HSE06 run on Hf3MoSi2 (P2/m, monoclinic) finished: calculated band gap = 0.00 eV
r²SCAN run on Hf3NbCN3 (Immm, orthorhombic), in the Hf3ZrCN3 lattice finished: electron-phonon coupling constant λ = 1.298, electrons' mean free path at 300 K = 2.963 nm
HISS+SOC run on Hg2ZnSSe2 (Imm2, orthorhombic) finished: calculated band gap = 0.95 eV
BEEF-vdW run on rhombohedral nickel carbide, uniaxial strain ∥ [11-20]: +2% finished: density of states within about 0.2 eV of the Fermi level = 0.654 states/eV per atom, energy relative to the unstrained cell = 1.711 meV/atom, uniaxial stress, positive in tension = 2.776 GPa
LDA (VWN) run on Lu2ZrIn (P4/mmm), on the lattice of Sc2ZrIn (remark: doubtful) finished: mean Fermi velocity = 3.121 10⁵ m/s
PET-MAD-S 1.6 (machine-learned potential) run on InGaAl2P4 (Amm2, orthorhombic) finished: mean lattice thermal conductivity at 300 K = 29.23 W/(m K), mean lattice thermal conductivity at 300 K with a single isotope of each element = 29.57 W/(m K)
LDA run on ScAlO3 (P21/m) finished: electron effective mass = 2.71 electron masses
GGA-PBEsol run on SrCaTi2N4 (P4mm, tetragonal) finished: formation energy = -1.53 eV per atom